Computed values

With PET-OMat-S (machine-learned potential), we obtain for monoclinic Pb<sub>3</sub>S<sub>2</sub>Se (P2/m) a formation energy from the elements of -0.55 eV per atom. Calculations on trigonal MgNiO<sub>2</sub> (P3m1) with GGA-PBE yield a formation energy from the elements of -1.66 eV per atom. With PET-OMAD-S (machine-learned potential), we obtain for trigonal ScGa<sub>2</sub>Al<sub>3</sub>N<sub>6</sub> (P3m1) a formation energy from the elements of -1.20 eV per atom. With r²SCAN, we obtain for antiperovskite tetracobalt nitride (remark: doubtful: it includes the strain energy of another functional's geometry) a formation energy from the elements of 0.05 eV per atom. In the lab, GaTe (C2/m) shows a formation enthalpy of -0.40835 eV/atom (298 K, calorimetry). With PET-MAD-S 1.6 (machine-learned potential), we obtain for β-gallium telluride (remark: doubtful: it includes the strain energy of another functional's geometry) a formation energy from the elements of -0.46 eV per atom. Calculations on hexagonal BeGd<sub>3</sub>CrS<sub>7</sub> (P6<sub>3</sub>) with PBE+U yield a formation energy from the elements of -1.87 eV per atom. With PET-OMat-S (machine-learned potential), we obtain for cubic BaPtSi (P2<sub>1</sub>3) a formation energy from the elements of -0.88 eV per atom. With GGA-PBEsol, we obtain for cubic Rb<sub>4</sub>RuS<sub>4</sub> (P-43m) a formation energy from the elements of -0.72 eV per atom. Calculations on Ti6GaAl5 (C2/m) with GGA-PBE (remark: doubtful: it includes the strain energy of another functional's geometry) yield a formation energy from the elements of -0.41 eV per atom. With GGA-PBEsol, we obtain for trigonal NbSiC<sub>2</sub> (P3m1) a formation energy from the elements of 0.03 eV per atom. With GGA-PBE, we obtain for orthorhombic TaNbSb<sub>2</sub> (Imm2) a formation energy from the elements of 0.00 eV per atom. With PET-OMat-S (machine-learned potential), we obtain for rhombohedral SrSnSe<sub>2</sub> (R-3m) a formation energy from the elements of -1.21 eV per atom.